Computed values

With r²SCAN with HSE06 band edges, we obtain for Pt vacancy in RbPt2S3 (R-3m) (site 9e at 0.5 0 0) (remark: further charges may be stable) a number of unpaired electrons in the +2 charge state of 0.00, a number of unpaired electrons in the +1 charge state of 1, a number of unpaired electrons in the 0 charge state of 0.00, a number of unpaired electrons in the -1 charge state of 1 and a number of unpaired electrons in the -2 charge state of 0.00.
With r²SCAN with HSE06 band edges, we obtain for Ti_Ca in TiCaTeO₆ (P312) a number of unpaired electrons in the +2 charge state of 0.00, a number of unpaired electrons in the +1 charge state of 1 and a number of unpaired electrons in the 0 charge state of 0.00.
Calculations on Mg_Al in SnAlSbO₆ (P3̄1c) with r²SCAN with HSE06 band edges (remark: further charges may be stable) yield a number of unpaired electrons in the 0 charge state of 1 and a number of unpaired electrons in the -1 charge state of 0.00.
Calculations on V_B in ZnTiB₂O₆ (P2₁/c) with r²SCAN with HSE06 band edges yield a number of unpaired electrons in the +3 charge state of 0.00, a number of unpaired electrons in the +2 charge state of 1, a number of unpaired electrons in the +1 charge state of 0.00, a number of unpaired electrons in the 0 charge state of 1, a number of unpaired electrons in the -1 charge state of 0.00 and a number of unpaired electrons in the -3 charge state of 0.00.